Simulation summary

According to DFT-PBEsol, GdScO3 with the perovskite structure ((110) film at 0% biaxial strain, space group P-1) (remark: not checked against measurements) has a deformation energy vs. the unstressed lattice of 23.0 meV per formula unit and an average in-plane stress (tensile positive) of -0.4 GPa.

At the DFT-PBEsol level, KNbO3 with the perovskite structure ((111) film at +2% biaxial strain, space group Cm) (remark: not checked against measurements) shows a deformation energy vs. the unstressed lattice of 40.2 meV per formula unit and an average in-plane stress (tensile positive) of 4.9 GPa.

According to r²SCAN+rVV10, NaTaO3 with the perovskite structure ((111) film at -2% biaxial strain, space group P21/c) (remark: not checked against measurements) has a deformation energy vs. the unstressed lattice of 34.5 meV per formula unit and an average in-plane stress (tensile positive) of -5.3 GPa.